DFT results

Au6CuIn3 (space group R-3, no. 148) by r2SCAN → 5p orbital population per In atom (occupied states) 2.3, centre of gravity of the occupied In 5p states with respect to the Fermi energy -3.92 eV
NaO6PuSr2 (space group P21/c, no. 14) by r2SCAN+U → ⟨V_Bader⟩(Na) 7.8 Å³, ⟨V_Bader⟩(Sr) 17.0 Å³, ⟨V_Bader⟩(Pu) 12.7 Å³, ⟨V_Bader⟩(O) 15.4 Å³